Compound & Symmetry & System & Theory & Average electron effective mass [m_0] \\
\hline
trigonal MgS$_2$Se$_2$Zn$_3$ & P3m1, no. 156 & at 8 gigapascals & PBE+D3(BJ) & 0.18 \\
1:2 ordered perovskite Ba$_3$MgNb$_2$O$_9$ & - & at 7.5 gigapascals & GLLB-SC & 0.87 \\
tetragonal BiO$_4$Y & I4$_1$/amd, no. 141 & - & DFT-r2SCAN & 0.27 \\
2H-WS2 & P63/mmc & - & rVV10 & 0.56 \\